Computed values

amorphous InGaZnO<sub>4</sub> with a low mass density of 5.24 g cm⁻³, Ga atom (bonded to 4 O; 2.78 Å from the defect) at an O vacancy holding two H (charge 0; as two H on metals; the missing O was bonded to 2 Ga and 2 Zn; nearest metals Ga at 1.8 Å, Zn at 2.1 Å, Ga at 2.7 Å, Zn at 2.7 Å and Zn at 3.6 Å) | HSE06 on r2SCAN geometries (remark: such values missed their lab check; a learned potential made the glass; includes a lasting rearrangement of the glass) | ⁷¹Ga C_Q -18.3 MHz
amorphous Ga<sub>2</sub>O<sub>3</sub>, Ga atom (bonded to 5 O at 1.81 to 2.30 Å) (the lower in coupling of 2 such), defect-free, quenched sample 1 | HSE06 on r2SCAN geometries (remark: such values missed their lab check; a learned potential made the glass) | ⁷¹Ga C_Q -24.8 MHz
amorphous Ga-Zn oxide (Ga:Zn = 2:1), Ga atom (with a share of the trapped electrons; neighbours O at 1.84, 1.88 and 2.00 Å; nearest metal Zn at 2.49 Å; 2.49 Å from the defect) at interstitial H (charge -1; as a hydroxyl; nearest metals Ga at 2.5 Å, Ga at 2.5 Å, Zn at 2.6 Å, Zn at 2.7 Å and Ga at 3.1 Å) | LAK on r2SCAN geometries (remark: such values missed their lab check; a learned potential made the glass; metals trap two of the electrons, and in HSE06 such forms are almost never as stable as charge +1; includes a lasting rearrangement of the glass) | ⁷¹Ga C_Q 23.8 MHz | asymmetry η<sub>Q</sub> of the quadrupole coupling tensor 0.39
amorphous In-Ga-Zn oxide (In:Ga:Zn = 3:2:1), Ga atom (bonded to 5 O; 3.74 Å from the defect) at interstitial H (charge -1; as a hydroxyl; nearest metals Zn at 2.5 Å, Ga at 2.5 Å, In at 2.7 Å, In at 2.8 Å and Ga at 3.0 Å) | r²SCAN (remark: such values missed their lab check; a learned potential made the glass; metals trap two of the electrons, and in HSE06 such forms are almost never as stable as charge +1) | ⁷¹Ga C_Q -12.7 MHz | asymmetry η<sub>Q</sub> of the quadrupole coupling tensor 0.23
amorphous InGaZnO_x (In/Ga/Zn molar ratio 1/3/6), Ga atom (bonded to 4 O at 1.80 to 1.87 Å) (the highest in coupling of 4 such), defect-free, quenched sample 3 | LAK on r2SCAN geometries (remark: such values missed their lab check; a learned potential made the glass) | ⁷¹Ga C_Q 19.3 MHz
amorphous InGaZnO_x (In/Ga/Zn molar ratio 3/1/2), Ga atom (bonded to 4 O; 2.54 Å from the defect) at interstitial H (charge +1; as a hydroxyl; nearest metals Zn at 2.2 Å, Ga at 2.5 Å, In at 2.6 Å, In at 2.9 Å and In at 2.9 Å) | HSE06 on r2SCAN geometries (remark: such values missed their lab check; a learned potential made the glass) | ⁷¹Ga C_Q 16.8 MHz
amorphous In-Ga-Zn oxide (In:Ga:Zn = 5:1:6), Ga atom (bonded to 4 O; 2.68 Å from the defect) at interstitial H (charge -1; as a hydroxyl; nearest metals Zn at 2.4 Å, Zn at 2.5 Å, Zn at 2.5 Å, Ga at 2.7 Å and In at 2.8 Å) | r²SCAN (remark: such values missed their lab check; a learned potential made the glass; it may ionize in a larger cell; metals trap two of the electrons, and in HSE06 such forms are almost never as stable as charge +1; includes a lasting rearrangement of the glass) | ⁷¹Ga C_Q 18.8 MHz | asymmetry η<sub>Q</sub> of the quadrupole coupling tensor 0.59
In-Ga-O in the amorphous phase (In:Ga at. ratio 1:2), Ga atom (bonded to 5 O; to 4 O without the defect; 3.21 Å from the defect) at an O vacancy (charge 0; the missing O was bonded to 1 In and 2 Ga; nearest metals Ga at 1.6 Å, Ga at 1.8 Å, In at 2.2 Å, Ga at 3.2 Å and Ga at 3.5 Å) | r²SCAN (remark: such values missed their lab check; a learned potential made the glass) | ⁷¹Ga C_Q 16.5 MHz | asymmetry η<sub>Q</sub> of the quadrupole coupling tensor 0.48